First-principles data

(110)-oriented intermetallic La3ScZn4 surface (P4/mmm), 9.8 Å thick by DFT (r2SCAN) -> calculated band gap 0.0 eV
MgCdTe2 (Pmc21) by HSE12s -> calculated band gap 2.4 eV
SrNb7O9 (P4/mmm), neutral Nb vacancy (site 1 of 3), 34-atom cell by DFT (r2SCAN) -> mean outward shift of the defect site's first shell of neighbours 0.036 Å, largest shift of a host atom 0.086 Å
strontium nickel germanide (Sr2NiGe) (R3m), neutral Ni-on-Ge antisite defect (NiGe), supercell size: 28 atoms by DFT (r2SCAN) -> density of states within about 0.4 eV of the Fermi level 0.837 states/eV per atom
W3Se2Te4 (P3m1), substitutional Sb on the Se site (SbSe) (site 2 of 2), sublattice concentration 1/8 by hybrid DFT (HSE06) -> calculated widest gap near the Fermi level 0.787 eV, calculated gap between filled and empty levels 0.000 eV
KAg3F6 (Cmmm) by DFT (r2SCAN) -> volume 16 Å³/atom
intermetallic Ba4Mg2RhCu (P-6m2), neutral Rh-on-Mg antisite defect (RhMg) (next to 3 Cu), pure-element reservoirs, 32-atom supercell by DFT (PBEsol) (remark: doubtful) -> formation energy -0.7 eV
IrCuIn4 (Fmmm) by DFT (r2SCAN) -> density of states within about 0.4 eV of the Fermi level 0.494 states/eV per atom